Computed values

With DFT-r2SCAN, we obtain for ScAlN2 (P3m1) a lowest optical phonon at the zone centre (negative if imaginary) of 211.7 cm⁻¹, a mean lattice thermal conductivity at 300 K of 71.31 W/(m K), a lattice thermal conductivity across the c axis at 300 K of 78.29 W/(m K), a lattice thermal conductivity along the c axis at 300 K of 57.36 W/(m K) and a mean lattice thermal conductivity at 300 K with a single isotope of each element of 71.35 W/(m K).

With DFT-r2SCAN, we obtain for KIrS2 (R3m) a lowest optical phonon at the zone centre (negative if imaginary) of 106.8 cm⁻¹, a mean electronic relative permittivity of 7.738 and a long-wavelength refractive index (mean over directions) of 2.782.